Calculated properties

* Nb6CN5 (space group P-31m): vdW-DF-cx density of states within about 0.4 eV of the Fermi energy 0.298 states/eV per atom